First-principles data

According to r²SCAN with spin–orbit coupling, monoclinic BaSrAs6 (Cm) (remark: The undoped crystal's own electrons and holes change the coefficient by 10 μV/K or more up to 10²⁰ per cm³ at 300 K, up to 10²⁰ at 600 K and up to 10²⁰ at 900 K, and the second set's often at heavier doping and lower temperature too. Those values, of which some even have their sign reversed, hang on the overlap, and on giving electrons and holes the same relaxation time. r2SCAN can close a real gap. HSE06 gives these bands a gap of 0.03 eV) has a undoped Seebeck coefficient (third, 300 K) of -17 μV/K, a undoped Seebeck coefficient (third, 600 K) of -74 μV/K and a undoped Seebeck coefficient (third, 900 K) of -121 μV/K. According to DFT (r2SCAN), tetragonal ErZnAsO (P4/nmm) has a mean phonon frequency (Er) of 123 cm-1, a mean phonon frequency (Zn) of 139 cm-1, a mean phonon frequency (As) of 153 cm-1 and a mean phonon frequency (O) of 437 cm-1. At the DFT (r2SCAN) level, tetragonal SrNb4O6 (P4/mmm) shows a phonon energy below which half of the resistivity at 77 K lies of 21 meV. At the DFT (r2SCAN) level, cubic Ho4PdGa12 (Im-3m) shows a plasma energy of 3.6 eV, a root mean square Fermi speed of 0.66 ×10⁶ m/s, a states of both spins at Fermi level of 0.20 per eV per atom, an electron phonon coupling lambda of 0.30, a transport electron phonon coupling of 0.30 and a phonon energy below which half of the transport coupling lies of 14 meV. According to DFT (r2SCAN), orthorhombic Cu2ZnSiS4 (copper zinc silicon sulfide) (Pmn2_1) has a refractive indices for light polarised (along a) of 2.538, a refractive indices for light polarised (along b) of 2.592 and a refractive indices for light polarised (along c) of 2.634. At the r²SCAN+U level, monoclinic CoMn(PO4)2 (P2_1/m) shows a rms displacement along one axis at 298 K (Co) of 0.073 Å, a rms displacement along one axis at 298 K (Mn) of 0.073 Å, a rms displacement along one axis at 298 K (P) of 0.069 Å and a rms displacement along one axis at 298 K (O) of 0.087 Å. At the DFT (r2SCAN) level, monoclinic PtSiSb (P2_1/c) (temp. 300 K) shows a median free path (heat carriers) of 140 nm, a median speed (heat carriers) of 2.4 km/s and a median lifetime (heat carriers) of 55 ps. According to r²SCAN with spin–orbit coupling, hexagonal ZnO (zinc(II) oxide) (P6_3mc) (remark: The undoped crystal's own electrons and holes change the coefficient by 10 μV/K or more up to 10¹⁸ per cm³ at 900 K, and the second set's often at heavier doping and lower temperature too. Those values hang on the gap, and on giving electrons and holes the same relaxation time. r2SCAN usually makes a gap too narrow. HSE06 gives these bands a gap of 2.43 eV) has a undoped Seebeck coefficient (a, 600 K) of -790 μV/K, a undoped Seebeck coefficient (a, 900 K) of -509 μV/K, a undoped Seebeck coefficient (c, 600 K) of -865 μV/K and a undoped Seebeck coefficient (c, 900 K) of -589 μV/K. At the DFT (r2SCAN) level, orthorhombic InGeF5 (Immm) (remark: has imaginary modes) shows an electronic permittivity of 2.65, a refractive index of 1.63, a birefringence of 0.089, a reflectance below the gap of 0.057, an electronic polarisability of 9.73 Å³ per formula unit and a highest polar longitudinal frequency of 634 cm-1. At the r²SCAN with spin–orbit coupling level, holes in monoclinic Mg2HfZrN4 (P2/m) shows a Seebeck coefficient at 600 K (doping 1e+18 per cm³) of 709 μV/K, a Seebeck coefficient at 600 K (doping 1e+19 per cm³) of 511 μV/K, a Seebeck coefficient at 600 K (doping 1e+20 per cm³) of 316 μV/K and a Seebeck coefficient at 600 K (doping 1e+21 per cm³) of 139 μV/K. At the r²SCAN+rVV10 level, orthorhombic Sr2MgBi2 (Cmc2_1) (temp. 300 K) shows a frequency below which heat is carried (50%) of 28 cm-1 and a frequency below which heat is carried (90%) of 69 cm-1. According to r²SCAN with spin–orbit coupling, Sr4Sn4O11 (P1) has a undoped Seebeck coefficient (best conducting, 900 K) of -9 μV/K, a undoped Seebeck coefficient (second, 900 K) of 51 μV/K and a undoped Seebeck coefficient (third, 900 K) of -644 μV/K.